Calculated properties

1. monoclinic Na$_{3}$NdHo$_{2}$Se$_{6}$ (space group C2/m): r2SCAN+rVV10 effective mass of holes in the b direction 0.64 mₑ, hole effective mass along a 0.65 mₑ, effective mass of holes along c* 2.1 mₑ
2. Li6CrCl8 (space group I4/mmm): r2SCAN+U atomic volume 18 Å3/atom